First-principles data

alpha-quartz silicon(IV) oxide [No. 154], (O$_\text{i}$–Zr$_\text{Si}$) defect complex, charge +2, spin 1, about C1 symmetry, nucleus: O with 2 Si at 1.62 Å, 2.85 Å from the atom with the most spin
functional: r2SCAN on HSE06 geometries
remark: in a test radical the isotropic part was over 25% off the all-electron value
isotropic hyperfine interaction with the oxygen-17 nucleus: -3.06 MHz
b(¹⁷O) in A∥ = a + 2b: -1.50 MHz